Calculated properties

Formula  Symmetry  Case  Method  Remark  Result
bare (100) face of TiN  -  C atom (bonded to 3 H and C) of intact adsorbed HNEtMe, coverage 0.86 per nm²  RPBE ΔSCF on r2SCAN+rVV10 geometries  not checked against measurements; the hole is probably overscreened in this small cell  core-level C 1s binding-energy shift (relative to C bonded to 3 H and C in gaseous HNEtMe, after adding the adsorbate-free surface's work function) -1.64 eV
alpha-cristobalite SiO2 (101) surface, single silanol coverage 4.9 /nm²  -  reaction O-H* + CoCp(CO)2 → O-Co(CO)2* + CpH (first ligand exchange), 1.63 nm² cell  RPBE//r2SCAN+rVV10  not checked against measurements  adsorption energy of the reactant before it reacts (negative values mean binding) 0.04 eV; overall reaction energy, from separated reactants to separated products 1.91 eV; E(separated products, best site found) − E(separated reactants) 1.45 eV; ΔE_rxn from the separated reactants to the adsorbed products, prior to desorption 1.55 eV; ΔE_des of the gaseous product 0.36 eV
zinc-blende indium phosphide  -  Cd-for-In substitution next to a P-on-In antisite, charge -1, atom: P with 3 In at 2.52 to 2.53 Å, 2.3 Å from the defect  PBEsol ΔSCF on r2SCAN geometries  such values missed their lab check, which had only other elements; one k-point can split like atoms by about 0.3 eV  P 2p XPS chemical shift relative to the defect-free host -0.75 eV
Sb_2 cluster on H-terminated 4H-SiC(0001) (one H per top-layer Si atom)  -  unreacted with the surface  DFT-PBEsol  the same calculation in r2SCAN+rVV10 missed its lab check  E_upright/heaped − E_flat 0.00 eV
GaN(10-10), with one NH2 on each top Ga and one H on each top N  -  etch step *Ga + *NH2 + HF(g) → *Ga-F + NH3(g) (HF turning NH2 into NH3; once the site has reacted with 1 HF), 0.99 nm² cell  r2SCAN+rVV10  not checked against measurements; a barrierless path may exist; a higher saddle may lie on the way; a lower path may exist; the saddle covers only a later part of the step; the saddle covers only part of the step; the saddle may be that of another motion  reverse barrier height measured from the adsorbed product state 1.41 eV
TaSi2 (tantalum disilicide)  P6222, #180  Sn-for-Ta substitution, rich limits set by the pure elements or spontaneous vacancies, ignoring other compounds  RPBE on r2SCAN geometries  not checked against measurements  solution energy of Sn under Ta-rich conditions, relative to bulk Sn 5.33 eV; solution energy of Sn under Si-rich conditions, relative to bulk Sn 3.99 eV
Rh(hfac)(CO)2 adsorbed on Rh(211) precovered with 5.6 NH per nm²  -  1.78 nm² cell, hfac: hexafluoroacetylacetonate  r2SCAN+rVV10//rev-vdW-DF2  the same calculation in rev-vdW-DF2 missed its lab check on clean surfaces; the slab's lower magnetic state isn't used; it binds differently on the clean surface  change in adsorption energy relative to the clean surface (positive = weaker binding) 1.32 eV
amorphous Ga-Zn oxide (Ga:Zn = 1:1)  -  O atom (bonded to 1 Ga and 2 Zn; to 2 Ga and 1 Zn without the defect; 3.76 Å from the defect) at interstitial H (charge +1; as a hydroxyl; nearest metals Ga at 2.4 Å, Zn at 2.6 Å, Zn at 2.9 Å, Ga at 3.2 Å and Zn at 3.2 Å)  DFT (r2SCAN)  not checked against measurements; a learned potential made the glass; includes a lasting rearrangement of the glass; without the cell's charged background, about 0.2 eV higher per unit of positive charge; with the core hole its sign may differ  initial-state oxygen 1s core-electron binding energy minus its mean value in the film without defects -0.61 eV; initial-state chemical shift of the O 1s XPS binding energy from the same atom's defect-free value -0.44 eV
(0001) GaN capped with Al2O3  -  Ga vacancy (charge -2; spin moment 1 μB; 4.2 Å into the GaN from the interface at the N face (000-1) of GaN; nearest its centre are N at 2.1 Å, N at 2.1 Å and N at 2.2 Å) in a stack  PBEsol on HSE06 geometries  atoms' shifts narrowly missed their lab check; one small model of the interface; the glass has partly ordered  defect-induced N 1s core-level binding energy shift (initial-state approximation, mean of 2 atoms at 2.1 Å from the defect centre) -1.77 eV; defect-induced N 1s XPS binding energy shift in the initial-state approximation for the one atom of the lower-valued of 2 types located 2.2 Å from the center of the defect -1.89 eV; initial-state N 1s BE shift due to the defect for the atom with the higher of 2 distinct values 2.2 Å from its center -0.78 eV; initial-state Ga 2p chemical shift caused by the defect, mean over 4 atoms at d = 3.1 Å from the defect's centre, the 3rd highest of 3 groups there -0.95 eV; initial-state Ga 2p CLS due to the defect, average of 2 atoms at r = 3.1 Å from the defect center, the 2nd highest of 3 sets at that distance -0.91 eV; defect-induced ΔE_B(Ga 2p) (initial state, one atom 3.1 Å from the defect center, highest of 3 distinct values there) -0.74 eV
Au  Fm-3m  interstitial O at the intrinsic stacking fault on (111)  r2SCAN (VASP)  not checked against measurements  minimum segregation energy over the fault sites (E_seg < 0 when bound) -0.016 eV
monoclinic gallium(III) oxide  -  Fe-for-Ga substitution next to a Zn-for-Ga substitution, charge +1, spin 3/2, on the Ga site with 4 O at a mean 1.84 Å and the Ga site with 6 O at a mean 2.00 Å, about C1 symmetry, nucleus: O with 1 Fe at 1.86 Å and 2 Ga at 1.89 Å, 1.86 Å from the atom with the most spin  DD-PBE0 on HSE06 geometries  the ground state is unsure  isotropic hyperfine parameter a for ¹⁷O -6.35 MHz; electron–nuclear dipolar coupling constant T for ¹⁷O (A∥ = A_iso + 2T) -4.47 MHz; e²qQ/h for ¹⁷O 7.34 MHz; spin-up minus spin-down electron count in the atom's Voronoi cell 0.023 electrons
a-Al2O3/a-In3GaZn2O8 stack  -  W on In's site with added H (charge +4; 7.1 Å into the amorphous In3GaZn2O8 from the interface; nearest its centre are O at 0.9 Å, W at 1.5 Å and H at 1.5 Å) in a stack  PBEsol on HSE06 geometries  atoms' shifts narrowly missed their lab check; one small model of the interface; includes a wider rearrangement of the stack  initial-state In 3d BE shift due to the defect for the atom with the higher of 2 distinct values 2.8 Å from its center 1.25 eV; defect-induced O 1s XPS binding energy shift in the initial-state approximation for the one atom of the lower-valued of 2 types located 2.9 Å from the center of the defect 0.86 eV; initial-state O 1s BE shift due to the defect for the atom with the higher of 2 distinct values 2.9 Å from its center 1.59 eV; defect-induced initial-state O 1s CLS of a single atom at 3.3 Å from the centre of the defect 1.00 eV; defect-induced initial-state Zn 2p CLS of a single atom at 3.4 Å from the centre of the defect 1.24 eV; defect-induced initial-state O 1s CLS of a single atom at 3.4 Å from the centre of the defect 1.35 eV
F⁻-induced W–O bond scission in the WO3 model cluster WO2(OH)-OWO2OH in water  -  3 further explicit waters, etchant at 1 mol/L, a path on which the metal first binds the new group  ωB97M-V/SMD//B3LYP-D4  this method missed its lab check; rough, as its top isn't a saddle; the metal has fewer neighbors than in many solids, so may react far more easily than its film; the metal may hold too few waters; ωB97M-V's barriers on metals are below measured ones; forms with a further bridge, which can be much lower, were left out  gas-phase ΔE_el part of the activation Gibbs energy at 25 °C 70.7 kJ mol⁻¹; solvation contribution to the Gibbs free energy of activation (implicit solvent, 25 °C) -30.9 kJ mol⁻¹; zero-point energy contribution to the Gibbs free energy of activation at 25 °C -8.1 kJ mol⁻¹; thermal enthalpy correction to ΔG‡ (excluding ZPE) at 25 °C -0.6 kJ mol⁻¹; ΔG‡ − ΔH‡ at 25 °C (entropic term, −TΔS‡) 2.1 kJ mol⁻¹
C  Fd-3m  Be on C's site next to S on C's site, charge -1, spin 1/2, about Cs symmetry, nucleus: C with 4 C at 1.54 to 1.56 Å, 2.96 Å from the atom with the most spin  hybrid DFT (HSE06)  -  smallest-magnitude principal component of the carbon-13 HFC tensor 25.9 MHz; A(¹³C) principal value (second largest in magnitude) 26.6 MHz; largest-magnitude principal value of the ¹³C hyperfine tensor 29.4 MHz; part of the ¹³C hyperfine constant a_iso due to core-electron spin polarization 0.13 MHz
SiH3CH3* → SiH2CH3* + H* on Ni/Si-terminated NiSi(111) with 0.6 iPr-dad per nm²  -  1.54 nm² cell, iPr-dad: 1,4-diisopropyl-1,4-diazabutadiene  RPBE//rev-vdW-DF2  the saddle is mainly another motion than the bond's breaking  transition-state energy relative to the separately adsorbed products 1.43 eV; transition-state energy relative to the gas-phase reactant 0.52 eV
dissociation of adsorbed Si3H8 into SiH3SiHSiH3* and H* on Ni-terminated δ-Ni2Si(100) (lattice parameters b < a < c) bearing 13.4 Si atoms per nm²  -  1.05 nm² cell  RPBE//rev-vdW-DF2  it binds differently on the clean surface  ΔE_TS relative to the clean surface (gas-phase reference for both) 2.77 eV